orthorhombic WP2 (space group Cmc21, no. 36) by TPSS (remark: doubtful: it includes the strain energy of another functional's geometry) -> total energy with respect to the C2/m structure -13.71 meV atom⁻¹
hexagonal NbTi3O8 (space group P63mc, no. 186) by optB86b-vdW (remark: doubtful: it includes the strain energy of another functional's geometry) -> total energy with respect to the C2/m structure 85.40 meV atom⁻¹
ilmenite-type LiNbO3 (space group R-3) by vdW-DF-cx (remark: doubtful: it includes the strain energy of another functional's geometry) -> total energy with respect to the C2/m structure -46.46 meV atom⁻¹
TiO (space group P-62m) by revPBE (remark: doubtful: it includes the strain energy of another functional's geometry) -> total energy with respect to the C2/m structure -34.42 meV atom⁻¹